Compound  System  Theory  Remark  Result
SiOCH, modeled as methylated amorphous SiO2 with 2.8 Si-CH3 and 1.4 OH per nm²  reaction O-H* + SiMe2(C2H4CF3)(NMe2) → O-SiMe2(C2H4CF3)* + HNMe2 (SiMe2(C2H4CF3)(NMe2) = (dimethylamino)dimethyl(3,3,3-trifluoropropyl)silane), 1.45 nm² cell, gas at 10 Pa  transition-state theory on ωB97M-V//r²SCAN+rVV10  not checked against measurements; one patch of a glass that a learned potential made; the slab may have a lower form  Arrhenius activation energy of the gaseous product's desorption step, 250 °C 0.26 eV; log10[k_des(product) (s⁻¹)] at 250 °C 12.8
a-Si3N4 surface bearing 4.3 NH2 groups and 4.3 NH groups per nm²  reaction N-H* + Ru(EtCp)(dmpd) → N-Ru(EtCp)* + Hdmpd (Ru(EtCp)(dmpd) = (2,4-dimethylpentadienyl)(ethylcyclopentadienyl)ruthenium) at a full inhibitor layer of acetic acid (bound by AcOH + NH2* → C2H3O2* + NH3; 4.3 per nm²), 1.16 nm² cell, gas at 10 Pa  transition-state theory on optB88-vdW//r²SCAN+rVV10  not checked against measurements; its edge-sharing tetrahedra may be unusually reactive; one patch of a glass that a learned potential made; the slab has a lower form; with estimated vibrations  Arrhenius activation energy of the gaseous product's desorption step, 250 °C 1.00 eV; log10[k_des(product) (s⁻¹)] at 250 °C 10.4
a-HfO2 with a surface OH coverage of 6.7 per nm²  reaction [C4H4N]* + HfCp(NMe2)3 → NMe2* + [C4H4N]Hf(C5H5)(NMe2)2 (HfCp(NMe2)3 = (cyclopentadienyl)tris(dimethylamido)hafnium) at a full inhibitor layer of pyrrole (bound by pyrrole + OH* → C4H4N* + H2O; 3.3 per nm²), 1.19 nm² cell, gas at 10 Pa  transition-state theory on ωB97M-V//r²SCAN+rVV10  not checked against measurements; one patch of a glass that a learned potential made; with estimated vibrations  Arrhenius activation energy of the gaseous product's desorption step, 250 °C 1.23 eV; log10[k_des(product) (s⁻¹)] at 250 °C 9.3
a-Al2O3 with a surface OH coverage of 7.2 per nm²  reaction O-H* + AlMe3 → O-AlMe2* + CH4 (AlMe3 = trimethylaluminium), 1.11 nm² cell, gas at 10 Pa  transition-state theory on r²SCAN+rVV10  not checked against measurements; one patch of a glass that a learned potential made; the slab has a lower form  Arrhenius activation energy of the gaseous product's desorption step, 250 °C 0.09 eV; log10 of the attempt frequency for desorption of the volatile product in s⁻¹ at 250 °C 13.1; log10[k_des(product) (s⁻¹)] at 250 °C 12.2
amorphous Ta2O5 with 4.7 OH per nm²  reaction O-H* + Ru(EtCp)2 → O-Ru(EtCp)* + EtCpH (Ru(EtCp)2 = bis(ethylcyclopentadienyl)ruthenium), 1.27 nm² cell, gas at 10 Pa  transition-state theory on r²SCAN+rVV10  not checked against measurements; one patch of a glass that a learned potential made; the slab has a lower form  Arrhenius activation energy of the gaseous product's desorption step, 250 °C 0.88 eV; log10 of the attempt frequency for desorption of the volatile product in s⁻¹ at 250 °C 19.6; log10[k_des(product) (s⁻¹)] at 250 °C 11.2